First-principles data

Q: What does rev-vdW-DF2 give for Ir(CH2CHCH2)3 adsorbed on Ir(111) precovered with 7.4 O per nm² (1.61 nm² cell)?
A: The net Bader charge on the adsorbate is 0.59 e, the work function change on adsorption is -1.83 eV and the highest harmonic wavenumber of the adsorbate is 3144 cm-1.

Task: estimate the rev-vdW-DF2 result for CH₂CHCH₂-precovered Rh(211) (2.8 CH₂CHCH₂ per nm²) with adsorbed NH₃ (1.07 nm² surface supercell).
Answer: net Bader charge on the adsorbate 0.17 e, work function change on adsorption -0.31 eV and highest harmonic wavenumber of the adsorbate 3450 cm-1

Task: estimate the rev-vdW-DF2 result for CHOH on the dmpd-covered Ru(0001) surface (1.3 dmpd nm⁻²) (1.59 nm² cell, dmpd: 2,4-dimethylpentadienyl) (remark: an adsorbed state may be short-lived).
Answer: net Bader charge on the adsorbate -0.46 e, work function change on adsorption -0.12 eV and highest harmonic wavenumber of the adsorbate 3481 cm-1

Q: What does rev-vdW-DF2 give for MoOCl₃ adsorbed on H-precovered Mo(110) with 10.7 H atoms per nm² (1.12 nm² surface supercell) (remark: it may split as it lands)?
A: The net Bader charge on the adsorbate is -1.76 e, the work function change on adsorption is -0.09 eV and the highest harmonic wavenumber of the adsorbate is 491 cm-1.